Computed values

gas-phase dissociation MgPhCl⁻ → MgCl + Ph⁻
functional: ωB97M-V//ωB97X-D3(BJ)
remark: not checked against measurements
dissociation energy at 0 K: 2.73 eV

Al₂O₃ on (0001) 4H-SiC, O atom (bonded to 4 Al at 1.77 to 2.14 Å; 2.0 Å from the defect's centre; 2.6 Å into the amorphous Al2O3 from the interface at the C face (000-1) of 4H-SiC) at an O vacancy (charge 0; 2.1 Å into the amorphous Al2O3 from the interface at the C face (000-1) of 4H-SiC) in a stack
functional: HSE06
remark: one small model of the interface
intrinsic-atomic-orbital (IAO) charge of O (ground state): -0.87 e

chlorine-passivated Si₀.₅Ge₀.₅(100)-2×1 surface with a single Cl bonded to every dimer atom, etch step (*Ge)(*Si)GeCl2 + H(g) → (*Ge)GeHCl2 + *Si• (H• breaking the Ge-Si back bond, from the Ge side; once the site has reacted with 1 Cl2), at a site with one Ge that starts bonded to Cl at 2.18, Cl at 2.27, Si at 2.44 and Ge at 2.52 Å, whose 2.44 Å bond breaks, 1.22 nm² cell
functional: r2SCAN+rVV10
remark: includes the strain of a crowded layer; its k-points omit Γ, so the gap may be too wide; one random arrangement of the alloy
highest occupied level of the slab (before the step, relative to vacuum): -6.28 eV
lowest unoccupied level of the slab (before the step, relative to vacuum): -4.85 eV

adsorbed HCO on Ir(211) with preadsorbed CO at 9.1 per nm², supercell area of 1.09 nm²
functional: rev-vdW-DF2
net Bader charge on the adsorbate: -0.22 e
work function change on adsorption: -0.09 eV
highest harmonic wavenumber of the adsorbate: 2891 cm-1

In-Ga-Zn oxide (amorphous, 3:2:1 metal atomic ratio), In atom (bonded to 5 O; to 6 O without the defect; 2.36 Å from the defect) at an O vacancy (charge +2; the missing O was bonded to 4 In; nearest metals In at 2.4 Å, In at 2.4 Å, In at 2.6 Å, In at 2.7 Å and Ga at 3.3 Å)
functional: LAK on r2SCAN geometries
remark: such values missed their lab check, which had only other elements; a learned potential made the glass; includes a lasting rearrangement of the glass
quadrupole coupling C_Q of ¹¹⁵In: 149 MHz

nitrided SiO₂/Si(001), Si atom (bonded to 1 O at 1.66 Å, 1 N at 1.70 Å and 2 Si at 2.33 to 2.42 Å; bonded to the added N; 1.1 Å into the Si from the interface) at a regular Si-Si bond with added N (charge -1; 1.0 Å into the Si from the interface) in a stack
functional: HSE06
remark: one small model of the interface
intrinsic-atomic-orbital (IAO) charge of Si (ground state): 0.98 e

4H-SiC, (Nᵢ + Ti_Si) complex, 4H polytype, charge 0, spin 1/2, on the quasi-cubic site of Si, about Cs symmetry, nucleus: Ti with 1 N at 1.92 Å and 4 C at 2.01 to 2.06 Å, part of the defect, 1.92 Å from the atom with the most spin
functional: DD-PBE0 on HSE06 geometries
net spin on the atom (in its Voronoi cell): -0.007 electrons

HfO2 in Pca21, C on O's site next to La on Hf's site, charge 0, spin 1/2, on the O site with 4 Hf at a mean 2.18 Å, about C1 symmetry, nucleus: O with 3 Hf at 2.01 to 2.22 Å, 2.81 Å from the atom with the most spin
functional: r2SCAN on HSE06 geometries
remark: the electron may be partly the host's own
quadrupole coupling eQVzz/h of ¹⁷O: 1.72 MHz
net spin on the atom (in its Voronoi cell): 0.029 electrons

aluminum nitride AlN, Cᵢ, charge +1, Cs symmetry, atom: the defect's C, with 1 N and 2 Al as neighbours
functional: r2SCAN
single-atom (Einstein) wavenumber (stiffest axis, with all other atoms held): 1297 cm-1
single-atom (Einstein) wavenumber (middle axis, with all other atoms held): 677 cm-1
single-atom (Einstein) wavenumber (softest axis, with all other atoms held): 407 cm-1

TeO₂ with an amorphous structure, reaction Te-O + HF → Te-F + H-O of one molecule with one Te-O bond, product state for one 2.13 Å Te–O bond chosen for a low-energy transition state, attacked Te bonded to 4 O, leaving O bonded to 2 Te with a bond angle of 112°
functional: r2SCAN+rVV10
remark: a learned potential made the glass; the molecule splits at another bond first
Bader charge of the attacked Te: 2.30 e
Bader charge of the leaving O: -1.22 e
Bader charge of the molecule's F: -0.78 e
Bader charge of the transferred H: 0.66 e

reaction Al(Me-amd)(C2H5)* → Al(Me-amd)* + C2H5* on Al-terminated Ni2Al3(10-11), Me-amd: N,N'-dimethylacetamidinate
functional: RPBE//rev-vdW-DF2
remark: this method puts whole depositions too far uphill
reaction energy (each species adsorbed separately): 0.42 eV

AlI₃ adsorbed on Al-terminated Al₃Ti(110) precovered with 15.0 F per nm², supercell area of 1.4 nm²
functional: rev-vdW-DF2
remark: this method missed its lab check on clean surfaces; the surface itself rearranges; it may split as it lands; the layer has a lower arrangement that the search missed; may include a further rebuilding of the surface
adsorption energy (negative if bound): -1.14 eV

substitutional Pt replacing one N atom at a depth of 4.8 Å beneath the N-terminated ε-TaN(101̄1) surface
functional: rev-vdW-DF2
remark: this method missed its lab check on pure metals
substitution energy (Pt taken from solid Pt, N returned to gaseous NH3 minus 3/2 H2): 6.90 eV

thulium-doped HfO₂, antipolar orthorhombic phase (Pbca), 12.5% of cation sites doped, 3.12% of oxygen sites vacant as compensation, zero stress, one Hf₂₈Tm₄O₆₂ special quasirandom structure (SQS)
functional: LDA
remark: not checked against measurements
shortest edge of the pseudocubic cell: 4.991 Å
middle edge of the pseudocubic cell: 5.055 Å
longest edge of the pseudocubic cell: 5.189 Å

the reaction HCl* → Cl* + H* on Si-terminated NiSi2(111) precovered with 9.5 Cl per nm², 1.15 nm² cell
functional: RPBE//rev-vdW-DF2
remark: not checked against measurements; the surface itself rearranges
reaction energy (each species adsorbed separately): 0.60 eV

ClF₃ on the fluorinated rutile SnO₂(110) surface carrying 4.7 terminal and 4.7 bridging F atoms per nm², non-dissociative adsorption, θ = 0.78 nm⁻²
functional: ωB97M-V//r2SCAN+rVV10
remark: not checked against measurements; depends on the slab's thickness
adsorption energy (negative if bound): -0.46 eV

a single P adatom on Hf(0001)
functional: transition-state theory on r2SCAN+rVV10 with PBEsol's prefactor
remark: this method missed its lab check on barriers; the program warned about an electronic state; the slab's magnetism may be an artefact
rate per path of hopping in the easiest direction (25 °C): 2.1e+09 s⁻¹
rate per path of hopping in the easiest direction (100 °C): 9.8e+09 s⁻¹
rate per path of hopping in the easiest direction (250 °C): 5.7e+10 s⁻¹
rate per path of hopping in the easiest direction (400 °C): 1.5e+11 s⁻¹

Pt(PF₃)/Pt(111) adsorption system
functional: rev-vdW-DF2
remark: this method missed its lab check
formation energy (against Pt(s), HF(g), PH3(g) and H2(g)): -2.23 eV

reaction Ti(CH3)Cl3* → Ti(CH3)Cl2* + Cl* on Al-terminated γ-TiAl(110) precovered with 6.6 C2H5 per nm², supercell area of 1.37 nm²
functional: harmonic transition-state theory on RPBE//rev-vdW-DF2
remark: the barrier may be far too high, as the path may not begin at the reactant's lowest pose; the surface itself rearranges; the layer rearranges into a higher form than its reference, and a lower one may exist; may include a further rebuilding of the surface; the barrier may be far too high, as the top wasn't joined to the reactant; no saddle, as the path falls straight to the products; may be too fast, as any rise to the separated fragments isn't counted
log10 of the reaction probability per collision from the gas (300 °C, if the layer doesn't block it): -41.6

W substituting for Ni in amorphous Ni₅₅W₄₅, mean of the per-site values
functional: RPBE on r2SCAN geometries
remark: not checked against measurements; a learned potential made the glass; only 1 site gave a value; sites were chosen for an easy hop of the host's atom
barrier to hop into a neighbouring Ni vacancy: 0.26 eV

alpha-quartz SiO₂ in P3₂21, (S_O + N_O) complex, charge 0, spin 1/2, about C1 symmetry, nucleus: S with 2 Si at 2.09 Å, part of the defect, 2.78 Å from the atom with the most spin
functional: PBEsol on HSE06 geometries
remark: the isotropic part lacks core polarization
isotropic ³³S hyperfine coupling a: 29.5 MHz
axial ³³S hyperfine coupling b (A∥ = a + 2b): 24.2 MHz

In-Ga-Zn oxide (amorphous, 2:3:1 metal atomic ratio), O atom (bonded to 1 In and 2 Ga; 3.92 Å from the defect) at interstitial H (charge -1; as H on metal; nearest metals In at 1.9 Å, In at 1.9 Å, In at 2.8 Å, Ga at 3.0 Å and Ga at 3.1 Å)
functional: r2SCAN
remark: not checked against measurements; a learned potential made the glass; usually not the lowest form at this charge; includes a lasting rearrangement of the glass; without the cell's charged background, about 0.2 eV higher per unit of positive charge; with the core hole its sign may differ
initial-state O 1s binding-energy shift (relative to its element's mean in the defect-free film): -0.13 eV
initial-state O 1s binding-energy shift (relative to the same atom without the defect): 0.20 eV

hexagonal SiC (4H, P6₃mc) with 1.3×10²¹ Mn atoms/cm³ occupying 2.78% of the Si positions, ordered neutral k-site dopants, 4 C neighbors, undoped-host lattice (r2SCAN), site sym. 3m, w/o SOC
functional: HSE06 on r2SCAN geometries
remark: not checked against measurements; another form is close in energy, and other methods may prefer it
calculated mean energy of the second-lowest majority-spin impurity band in the gap (above the valence band edge): 1.71 eV
calculated bottom of the second-lowest majority-spin impurity band in the gap (above the valence band edge): 1.41 eV
calculated top of the second-lowest majority-spin impurity band in the gap (above the valence band edge): 1.86 eV
filling of the second-lowest majority-spin impurity band in the gap: 25 %
share on Mn of the second-lowest majority-spin impurity band in the gap: 36 %
share on Mn's neighbors of the second-lowest majority-spin impurity band in the gap: 34 %

clean Ge(001)-2x1 with its in-plane lattice constant changed by −3.0%, neutral Bi atom on Ge's site, 1.20 nm² supercell
functional: r2SCAN+rVV10
remark: this method missed its lab check; includes a rearrangement of the surface
segregation energy from the ninth atomic layer to the top atomic layer (negative if favourable): -2.31 eV
segregation energy from the ninth atomic layer to the third atomic layer (under a dimer row) (negative if favourable): -0.52 eV

a-InZnO (In:Zn = 1:5), O atom (neighbours Zn at 1.95 Å (which has 4 O), Zn at 1.96 Å (4 O), Zn at 2.17 Å (5 O), In at 2.18 Å (6 O); 3.18 Å from the defect) at an O vacancy holding one H (charge +1; as H on metal; the missing O was bonded to 4 Zn; nearest metals Zn at 1.9 Å, Zn at 2.0 Å, Zn at 2.1 Å, Zn at 3.1 Å and Zn at 3.1 Å)
functional: LAK on r2SCAN geometries
remark: such values missed their lab check; a learned potential made the glass
quadrupole coupling C_Q of ¹⁷O: 5.19 MHz
field-gradient asymmetry η: 0.32

SiH3N(C(CH3)(NCH3))(CH3) adsorbed on Co/Si-terminated CoSi2(110)
functional: r2SCAN+rVV10//rev-vdW-DF2
remark: the same calculation in rev-vdW-DF2 missed its lab check; some starts fell apart, so it may be short-lived
adsorption energy (negative if bound): -1.23 eV
formation energy (against CH4(g), NH3(g), SiH4(g) and H2(g)): 3.64 eV

clean monoclinic ZrO₂(1̄11) surface, surface O atom (bonded to 2 Zr, and to Si of the adsorbate; 0.1 Å above the adsorbate-free surface's top heavy atom) beside intact adsorbed SiF4, at a coverage of 0.75/nm²
functional: PBEsol ΔSCF on r2SCAN+rVV10 geometries
remark: its lab check passed, but had no case like this; at best metastable, as a reacted form is lower
core-level O 1s binding energy (from the vacuum level of the adsorbate-free surface, calibrated to one measured line): 536.11 eV
core-level O 1s binding-energy shift (relative to the substrate's own line): 0.77 eV

reaction of SiCl₄ with HBr to form SiBrCl₃ and HCl in the gas phase
functional: CCSD(T)//ωB97X-D3(BJ)
remark: the same calculation in ωB97M-V missed its lab check on activation energies; its basis overbinds saddles with such heavy atoms, so the barrier is probably too low
activation enthalpy at 298 K (from separated reactants, singlet path): 178.9 kJ/mol

the gas-phase silylation MoO2Br2 + Si2Cl6 → MoO2(SiCl3)Br + SiBrCl3
functional: ωB97X-D3(BJ)
remark: a species has a lower, rearranged form
reaction entropy at 298 K and 1 bar: 15.7 J/(mol K)
zero-point contribution to the reaction enthalpy: -0.9 kJ/mol

Mo2C in Pbcn, interstitial Os
functional: RPBE on r2SCAN geometries
remark: not checked against measurements
solution energy (against bulk Os): 6.09 eV

magnesium zinc selenide MgZn₃Se₄ in P4̄3m, Ti_Mg, ordered alloy
functional: DD-RSH-CAM
remark: less sure for a partly filled d or f shell; this method missed its lab check
transition level above valence band (+2/+1): 0.45 eV
transition level below conduction band (+2/+1): 2.92 eV
transition level above valence band (+1/0): 1.75 eV
transition level below conduction band (+1/0): 1.62 eV

(110) CuCl, reaction Cu(acnac)* → Cu vacancy + Cu(acnac)(g) (acnac = 4-iminopent-2-en-2-olate) at a top Cu atom (originally bonded to 3 Cl), 1.60 nm² supercell
functional: ωB97M-V//r2SCAN+rVV10
remark: not checked against measurements; the whole slab distorted, so it may not be the real surface
desorption energy of the etch product: 2.33 eV